{"formula": "monoclinic Al₈N₇P", "sg": "Cm", "case": "neutral vacant nitrogen site (Va_N) (site 1 of 7), calculated in a cell of 32 atoms", "xc": "DFT-HSE06", "calculated E_LUMO − E_HOMO [eV]": 0.000}
{"formula": "stannite Cu2HgSiTe4", "sg": "I-42m", "xc": "DFT (LDA)", "remark": "doubtful: it includes the strain energy of another functional's geometry", "E_form [eV per atom]": 0.0}